Computed values

We ran r2SCAN+rVV10 on a neutral germanium vacancy defect (Vac$_\text{Ge}$) (site 2 of 5) in ordered Sn$_{0.125}$Ge$_{0.875}$ in #12 (32-atom cell, Ge-rich) (remark: doubtful: it includes the strain energy of another functional's geometry) and found that its formation energy E$_{f}$ is 2.1 eV.
When a neutral In vacancy (11-fold site) in HfCoIn5 in P4/mmm (28-atom cell, from the pure elements) is calculated with SevenNet-0 (machine-learned potential), the formation energy E$_{f}$ is 0.4 eV.
We ran HSE06 on neutral antisite germanium on the selenium sublattice (Ge$_\text{Se}$) (site 3 of 5) in Ge$_{7}$SSe$_{5}$Te in #8 (42-atom cell, from the pure elements) (remark: doubtful: it includes the strain energy of another functional's geometry) and found that its formation energy E$_{f}$ is 1.5 eV.
When a neutral Pt vacancy in Pt2CuAl in I4/mmm (32-atom cell, from the pure elements) is calculated with MACE-MPA-0 (machine-learned potential), the formation energy E$_{f}$ is 1.7 eV.
When a neutral Cl vacancy in Hg3As2Cl2 in P-1 (35-atom cell, from the pure elements) is calculated with rVV10, the formation energy E$_{f}$ is 2.4 eV.
We ran BEEF-vdW on a neutral aluminum vacancy defect (Vac$_\text{Al}$) in Al$_{8}$Cu$_{3}$Ru in #221 (24-atom cell, from the pure elements) (remark: doubtful: it includes the strain energy of another functional's geometry) and found that its formation energy E$_{f}$ is 1.9 eV.
When a neutral Li interstitial in pyrite-type PdN2 in Pa-3 (48-atom cell, Pd-rich) is calculated with MACE-MPA-0+D3(BJ) (machine-learned potential), the formation energy E$_{f}$ is -0.2 eV.
We ran rVV10 on neutral carbon at an interstitial site (C$_\text{i}$) in MnTe$_{2}$ in #63 (24-atom cell, Mn-rich) and found that its formation energy E$_{f}$ is 2.8 eV.
We ran PBEsol on a neutral aluminum vacancy defect (Vac$_\text{Al}$) in AlLaCa$_{2}$N in #123 (30-atom cell, from the pure elements) and found that its formation energy E$_{f}$ is 0.8 eV.
When neutral antisite rhodium on the palladium sublattice (Rh$_\text{Pd}$) in delafossite PdRhO$_{2}$ (28-atom cell, from the pure elements) is calculated with SevenNet-0 (machine-learned potential), the formation energy E$_{f}$ is 0.5 eV.
We ran PBEsol on a neutral Sb vacancy in AuSbS2 in P-1 (32-atom cell, from the pure elements) (remark: doubtful: it includes the strain energy of another functional's geometry) and found that its formation energy E$_{f}$ is 1.7 eV.
We ran r2SCAN on a neutral cesium vacancy defect (Vac$_\text{Cs}$) in Dion–Jacobson Nb$_{2}$BiCsO$_{7}$ (44-atom cell, from the pure elements) and found that its formation energy E$_{f}$ is 5.4 eV.